{"compound": "SnGeSe2", "space_group": "P21/c", "system": "neutral Ge-on-Se antisite (next to 2 Ge and 1 Sn), 32-atom cell", "method": "r²SCAN+rVV10", "mean outward shift of the defect site's first shell of neighbours [Å]": 0.006, "largest shift of a host atom [Å]": 0.224}
{"compound": "Al4InP4Sb", "space_group": "#160", "system": "neutral V_{Sb} defect, 40-atom supercell", "method": "r2SCAN", "mean outward shift of the defect site's first shell of neighbours [Å]": -0.260, "largest shift of a host atom [Å]": 0.284}
{"compound": "CuMg2", "space_group": "#70", "system": "neutral V_{Mg} defect (site 1 of 2), 36-atom supercell", "method": "r2SCAN", "mean outward shift of the defect site's first shell of neighbours [Å]": -0.026, "largest shift of a host atom [Å]": 0.230}
{"compound": "Ca2Pt3Rh", "space_group": "#166", "system": "neutral V_{Ca} defect, 24-atom supercell", "method": "r2SCAN", "mean outward shift of the defect site's first shell of neighbours [Å]": -0.047, "largest shift of a host atom [Å]": 0.325}
{"compound": "Mo3NbSe6Te2", "space_group": "#156", "system": "neutral Mo_{Se} defect (site 4 of 6), 36-atom supercell", "method": "r²SCAN+rVV10", "remark": "doubtful: the cells may differ in a second way, such as a distortion that only some of them made, so their differences needn't come from the stated change", "mean outward shift of the defect site's first shell of neighbours [Å]": -0.072, "largest shift of a host atom [Å]": 1.562}
{"compound": "RbCuCl3", "space_group": "I4/mmm", "system": "neutral Rb vacancy, 40-atom cell", "method": "r2SCAN", "mean outward shift of the defect site's first shell of neighbours [Å]": 0.027, "largest shift of a host atom [Å]": 0.086}
{"compound": "Ge3Si", "space_group": "#5", "system": "neutral V_{Ge} defect (site 3 of 5), 24-atom supercell", "method": "r2SCAN", "mean outward shift of the defect site's first shell of neighbours [Å]": 0.222, "largest shift of a host atom [Å]": 0.908}
{"compound": "Al4AuBa2Ga3", "space_group": "#115", "system": "neutral Al_{Ga} defect (5-fold site), 30-atom supercell", "method": "r2SCAN", "mean outward shift of the defect site's first shell of neighbours [Å]": 0.034, "largest shift of a host atom [Å]": 0.038}